DFT results

Task: estimate the PBEsol result for W2PtCo2Si4 [P3m1].
Answer: D(E) averaged from about 0.2 eV below to about 0.2 eV above EF 0.528 states/eV per atom, GH 57.54 GPa, Young's modulus (Voigt–Reuss–Hill average) 158.4 GPa, stiffness matrix element C11 279.8 GPa, stiffness matrix element C12 172.4 GPa and stiffness matrix element C13 179.0 GPa